Calculated properties

When adsorbed H2O on clean Pnma NiSi(010), with b the shortest cell edge (molecularly adsorbed at 0.89 per nm²) is calculated with r²SCAN+rVV10 (remark: not checked against measurements; the thin slab distorts; the surface is metastable, as it has a lower form), the energy of adsorption, negative when adsorption is favorable is -0.81 eV.